{"formula": "CoCp(CO)2 adsorbed on amorphous SiO2 with 4.1 OH per nm²", "case": "molecular adsorption, coverage 0.69 nm⁻²", "xc": "HSE06-D3//r2SCAN+rVV10", "remark": "the same calculation in r2SCAN+rVV10 missed its lab check; one small patch, and a learned potential made the glass; the surface is metastable, as it has a lower form", "electronic adsorption energy ΔE_ads, exothermic negative [eV]": -0.94}
{"formula": "Si(OEt)4 adsorbed on fluorinated α-Al2O3(0001), with 15.3 bridging F per nm²", "case": "coverage 0.73 per nm², intact", "xc": "ωB97M-V//r2SCAN+rVV10", "remark": "not checked against measurements", "electronic adsorption energy ΔE_ads, exothermic negative [eV]": -0.74}
{"formula": "Ga(NMe2)3 adsorbed on hydroxylated β-Ga2O3(010), with 5.8 terminal OH and 5.8 bridging OH per nm²", "case": "molecular adsorption, coverage 0.73 nm⁻²", "xc": "rev-vdW-DF2//r2SCAN+rVV10", "remark": "not checked against measurements; counts from the monomer, though the vapour can be largely dimers; at best metastable, as a reacted form is lower in r2SCAN+rVV10", "electronic adsorption energy ΔE_ads, exothermic negative [eV]": -1.63}
{"formula": "BuNH2 adsorbed on Si(100)-(2×1), with one Cl on each dimer atom", "case": "coverage 0.85 per nm², intact", "xc": "RPBE-D3//r2SCAN+rVV10", "remark": "not checked against measurements", "electronic adsorption energy ΔE_ads, exothermic negative [eV]": -0.30}
{"formula": "SiCl4 on clean monoclinic HfO2(-111)", "case": "molecular adsorption, coverage 0.76 nm⁻²", "xc": "rev-vdW-DF2//r2SCAN+rVV10", "remark": "not checked against measurements; at best metastable, as a reacted form is lower in r2SCAN+rVV10", "electronic adsorption energy ΔE_ads, exothermic negative [eV]": -1.46}
{"formula": "SiH2I2 on an a-InGaZnO4 surface with an OH density of 6.9 nm⁻²", "case": "molecular adsorption, coverage 0.86 nm⁻²", "xc": "rev-vdW-DF2//r2SCAN+rVV10", "remark": "not checked against measurements; one small patch, and a learned potential made the glass; the surface is metastable, as it has a lower form; at best metastable, as a reacted form is lower in r2SCAN+rVV10", "electronic adsorption energy ΔE_ads, exothermic negative [eV]": -0.80}
{"formula": "Ir(EtCp)(cod) adsorbed on Ir(111) precovered with 3.7 NH per nm²", "case": "1.61 nm² cell, cod: 1,5-cyclooctadiene", "xc": "RPBE//rev-vdW-DF2", "remark": "the same calculation in rev-vdW-DF2 missed its lab check on clean surfaces; the search may have missed a lower arrangement of the layer", "adsorbate binding energy (negative = attractive) [eV]": 0.35}
{"formula": "CF4/graphene (freestanding)", "case": "molecular adsorption, coverage 0.77 nm⁻²", "xc": "rev-vdW-DF2//r2SCAN+rVV10", "remark": "not checked against measurements", "electronic adsorption energy ΔE_ads, exothermic negative [eV]": -0.17}
{"formula": "octafluorocyclobutane adsorbed on TiN(111), with a full layer of O in the places of the next N", "case": "coverage 1.08 per nm², intact", "xc": "vdW-DF2", "remark": "not checked against measurements; an idealized termination", "electronic adsorption energy ΔE_ads, exothermic negative [eV]": -0.37}
{"formula": "N2O on clean monoclinic ZrO2(-111)", "case": "molecular adsorption, coverage 0.75 nm⁻²", "xc": "ωB97M-V//r2SCAN+rVV10", "electronic adsorption energy ΔE_ads, exothermic negative [eV]": -0.61}
{"formula": "CH3NCH2* on Al/Co-terminated CoAl(110)", "xc": "optB88-vdW//rev-vdW-DF2", "remark": "the same calculation in rev-vdW-DF2 missed its lab check", "adsorbate binding energy (negative = attractive) [eV]": -1.88, "ΔE_f (vs. CH4(g), NH3(g), H2(g)) [eV]": 1.16}
{"formula": "AlCl3 adsorption on clean P4_2/mnm SnO2(110)", "case": "molecular adsorption, coverage 0.78 nm⁻²", "xc": "ωB97M-V//r2SCAN+rVV10", "remark": "not checked against measurements; partly dissociated, with a bond stretched by over 18%; depends on the slab's thickness; counts from the monomer, though the vapour can be largely dimers", "electronic adsorption energy ΔE_ads, exothermic negative [eV]": -3.63}
{"formula": "CF2/Cu(111), clean surface", "case": "molecular adsorption, coverage 1.14 nm⁻²", "xc": "rev-vdW-DF2", "remark": "the same calculation in r2SCAN+rVV10 missed its lab check", "electronic adsorption energy ΔE_ads, exothermic negative [eV]": -1.43}
{"formula": "AsH3 adsorbed on Si0.5Ge0.5(100), with OH on each dimer's Si and H on its Ge, on alternate sides of the row", "case": "coverage 0.82 per nm², intact", "xc": "RPBE-D3//r2SCAN+rVV10", "remark": "not checked against measurements; one random arrangement of the alloy", "electronic adsorption energy ΔE_ads, exothermic negative [eV]": -0.26}
{"formula": "SiH2Cl2 adsorbate on an a-Si2N2O slab (areal densities in nm⁻²: NH2 = 1.7, OH = 3.4, NH = 3.4)", "case": "molecular adsorption, coverage 0.85 nm⁻²", "xc": "ωB97M-V//r2SCAN+rVV10", "remark": "not checked against measurements; one small patch, and a learned potential made the glass; the surface is metastable, as it has a lower form", "electronic adsorption energy ΔE_ads, exothermic negative [eV]": -0.56}
{"formula": "Zn(C2H5)(acac) adsorbed on Rh(111)", "case": "acac: acetylacetonate", "xc": "r2SCAN+rVV10//rev-vdW-DF2", "remark": "the same calculation in rev-vdW-DF2 missed its lab check; the slab's lower magnetic state isn't used", "adsorbate binding energy (negative = attractive) [eV]": -3.03, "formation energy w.r.t. Zn(s) + CH4(g) + H2O(g) + H2(g) [eV]": 4.85}